Crystal  Space group  System  Functional  E_surf [J/m2]
(100) orthorhombic AlVMoO7 surface  Pnma  -  r2SCAN+U  0.36
zircon-type LuVO4  I41/amd  (100) surface  r2SCAN+rVV10  0.84
(321) A15 Nb3Ir surface  -  -  r²SCAN  2.87
(121) orthorhombic CaNbO3 surface  Pnma  -  r2SCAN+rVV10  1.63